[r²SCAN+rVV10] monoclinic Sn3SSe5 (Cm, #8), on the lattice of Pt3SSe5: density of states N(E) averaged over approximately EF ± 0.2 eV = 0.057 states/eV per atom
[MACE-MPA-0 (machine-learned potential)] tetragonal Ta4Fe5Ge (P4/mmm, #123) (remark: without LO-TO splitting): highest phonon wavenumber at q = 0 (without LO–TO splitting) = 209 cm-1
[r2SCAN meta-GGA] TiMnFePt (Pmmm), +2.4% uniaxial strain along [001], other dimensions held (remark: doubtful): magnetic moment = 1.2 μB per atom
[HSE06 hybrid DFT] tetragonal Au2CuSnTe4 (I-42m, #121): density of states N(E) averaged over approximately EF ± 0.2 eV = 0.413 states/eV per atom, Hill-averaged shear modulus GH = 15.52 GPa, Young's modulus (Voigt–Reuss–Hill average) = 42.41 GPa, C11 = 64.18 GPa, C12 = 45.03 GPa, C13 = 47.81 GPa